DFT (PBEsol) predicts that the $\mathrm{F_{O}}$ defect (4-fold site) in potassium lanthanum titanium oxide KLaTi$_{2}$O$_{6}$ (C2/m) (1 of 18 replaced) has a substitution energy of 0.61 eV. SevenNet-0 (machine-learned potential) gives Br substituting for Te in Y2TeSe (P4mm) (1 in 8) a substitution energy of 0.52 eV. DFT (PBEsol) predicts that the $\mathrm{Ir_{Co}}$ defect in thallium cobalt fluoride TlCoF$_{6}$ (R$\bar{3}$) (1 of 4 replaced) has a substitution energy of 1.00 eV. DFT (r2SCAN) gives the $\mathrm{Ga_{Nb}}$ defect in cubic double perovskite Sr$_{2}$AlNbO$_{6}$ (1 of 4 replaced) a substitution energy of 7.81 eV. DFT (r2SCAN) gives the $\mathrm{Pt_{Ir}}$ defect (4-fold site) in lanthanum iridium phosphide La$_{3}$Ir$_{4}$P$_{4}$ (Immm) (1 of 12 replaced) a substitution energy of 0.23 eV. r2SCAN+SOC predicts that the $\mathrm{Bi_{Pt}}$ defect in SnPtS$_{3}$Se (C2/m) (1 of 8 replaced) has a substitution energy of 1.50 eV. hybrid DFT (HSE06) gives the $\mathrm{La_{Ca}}$ defect (next to 4 Au and 3 Pt) in intermetallic Ca$_{2}$PtAu (Amm2) (1 of 12 replaced) a substitution energy of -0.53 eV. DFT (r2SCAN) gives Sc substituting for Ti in Ti3Sn (Pm-3m) (1 in 24) a substitution energy of 0.01 eV. TM predicts that the $\mathrm{In_{Si}}$ defect in Zr$_{2}$Si$_{2}$TeSe (P4mm) (1 of 8 replaced) (remark: doubtful: it includes the strain energy of another functional's geometry) has a substitution energy of 1.56 eV. MACE-MPA-0 (machine-learned potential) gives the $\mathrm{Ge_{Sn}}$ defect in ordered Fe$_{3}$Sn$_{0.5}$Si$_{0.5}$ (P4/mmm) (1 of 4 replaced) a substitution energy of -0.74 eV. MACE-MPA-0 (machine-learned potential) gives the $\mathrm{Li_{Zn}}$ defect in intermetallic Rh$_{3}$Zn (I4/mmm) (1 of 8 replaced) a substitution energy of 0.38 eV. hybrid DFT (HSE06) predicts that V substituting for Mo in Mo3Al2C (P4132) (1 in 12) (remark: doubtful: the cells may differ in a second way, such as a distortion that only some of them made, so their differences needn't come from the stated change) has a substitution energy of -0.95 eV. DFT (PBEsol) gives the $\mathrm{Ge_{As}}$ defect (3-fold site) in molybdenum nickel arsenide MoNiAs (P$\bar{6}$2m) (1 of 9 replaced) a substitution energy of -0.12 eV. hybrid DFT (HSE06) predicts that the $\mathrm{Zn_{Pt}}$ defect in intermetallic Hf$_{4}$PtPd (P4/mmm) (1 of 4 replaced) (remark: doubtful: it includes the strain energy of another functional's geometry) has a substitution energy of 1.97 eV. hybrid DFT (HSE06) predicts that the $\mathrm{Sn_{Ga}}$ defect (next to 1 As and 3 P) in InGa$_{3}$P$_{3}$As (Amm2) (1 of 12 replaced) (remark: doubtful: it includes the strain energy of another functional's geometry) has a substitution energy of 2.00 eV. PET-OMat-S (machine-learned potential) predicts that the $\mathrm{Ca_{La}}$ defect (20-fold site) in lanthanum cobalt boride LaCo$_{4}$B (P6/mmm) (1 of 6 replaced) has a substitution energy of 0.66 eV.